Computed values

Within LAK on r²SCAN geometries, an In atom (bonded to 5 O at 2.04 to 2.30 Å) in amorphous InGaZnO4 of low density (5.53 g/cm³) (defect-free, quenched sample 7) (remark: such values missed their lab check, which had only other elements; a learned potential made the glass) is found to have an indium-115 quadrupolar coupling C_Q of -334 MHz.